First-principles data

SrPd4SbAs2 in P4/mmm by r2SCAN -> stiffness coefficient c11 159 GPa, stiffness coefficient c12 66.8 GPa, stiffness coefficient c13 85.5 GPa, stiffness coefficient c33 141 GPa, stiffness coefficient c44 31.9 GPa, stiffness coefficient c66 14.8 GPa